[RPBE on r2SCAN geometries] OsAl (Pm-3m), vacancy-mediated migration of Be, substitutional on the Os site, paired with V_Os (remark: the same calculation in r2SCAN missed its lab check; an upper bound): activation energy of diffusion at a fixed vacancy concentration = 2.39 eV
[RPBE//rev-vdW-DF2] the reaction Ir(MeCp)(cod)* → Ir(cyclo[CCH2CH2CHCHCH2CH2CH])(MeCp)* + H* on Ir(211) precovered with 7.7 O per nm², 1.82 nm² cell, cod: 1,5-cyclooctadiene (remark: an adsorbed state may be short-lived): activation barrier from the adsorbed reactant = 4.96 eV
[HSE06 on r2SCAN geometries] amorphous gallium zinc oxide with an atomic Ga:Zn ratio of 1:1, Ga atom (bonded to 4 O; 2.25 Å from the defect) at an O vacancy (charge +2; the missing O was bonded to 3 Ga; nearest metals Ga at 1.8 Å, Ga at 1.8 Å, Ga at 2.3 Å, Zn at 3.3 Å and Zn at 3.4 Å) (remark: such values missed their lab check; a learned potential made the glass; includes a lasting rearrangement of the glass): quadrupole coupling C_Q of ⁷¹Ga = 15.8 MHz
[HSE06 on r2SCAN geometries] amorphous In-Ga oxide (In:Ga = 3:1), In atom (bonded to 6 O at 2.10 to 2.22 Å), defect-free, quenched sample 8 (remark: such values missed their lab check, which had only other elements; a learned potential made the glass): quadrupole coupling C_Q of ¹¹⁵In = 140 MHz